Calculated properties

CaYCdIn [F-43m] | r2SCAN meta-GGA | density: 5.49 g/cm³ | cohesive energy: 2.93 eV/atom | states at Fermi level: 0.43 per eV per atom
EuZn2As2 [P-3m1] | r2SCAN meta-GGA | density: 6.64 g/cm³ | energy above competing phases: -81 meV/atom | cohesive energy: 3.00 eV/atom | states at Fermi level: 0.09 per eV per atom
double perovskite La2MgIrO6 | r2SCAN meta-GGA | density: 7.89 g/cm³ | energy above competing phases: -18 meV/atom | cohesive energy: 6.15 eV/atom
L21 MnCo2As | r2SCAN meta-GGA | density: 8.72 g/cm³ | energy above competing phases: 60 meV/atom | cohesive energy: 4.08 eV/atom | states at Fermi level: 0.28 per eV per atom